GGA-PBEsol gives zinc metastannate [#155] an elastic constant C13 of 111.1 GPa, an elastic constant C33 of 246.6 GPa, an elastic constant C44 of 52.95 GPa, a Poisson's ratio (Hill average) of 0.351, a longitudinal speed of sound in a polycrystal of 6.040 km/s and a transverse speed of sound in a polycrystal of 2.895 km/s.
GGA-PBEsol predicts that ordered TiIn₀.₅Ga₀.₅ [#123] has an elastic constant C13 of 79.46 GPa, an elastic constant C33 of 188.5 GPa, an elastic constant C44 of 93.34 GPa, a Poisson's ratio (Hill average) of 0.261, a longitudinal speed of sound in a polycrystal of 5.452 km/s and a transverse speed of sound in a polycrystal of 3.101 km/s.
r²SCAN predicts that BaMgPH [#129] has an elastic constant C13 of 27.53 GPa, an elastic constant C33 of 53.54 GPa, an elastic constant C44 of 28.84 GPa, a Poisson's ratio (Hill average) of 0.222, a longitudinal speed of sound in a polycrystal of 4.728 km/s and a transverse speed of sound in a polycrystal of 2.826 km/s.
GGA-PBEsol gives Na2SrSe2 [P-3m1] an elastic constant C13 of 21.95 GPa, an elastic constant C33 of 51.37 GPa, an elastic constant C44 of 22.77 GPa, a Poisson's ratio (Hill average) of 0.255, a longitudinal speed of sound in a polycrystal of 4.095 km/s and a transverse speed of sound in a polycrystal of 2.349 km/s.